Computed values

Calculations on silicon containing 4×10¹³ aluminum atoms/cm³ and strained by +0.3% with effective-mass theory with HSE06 parameters and dopant level yield a binding energy of 44.2 meV and a rms radius of 2.49 nm.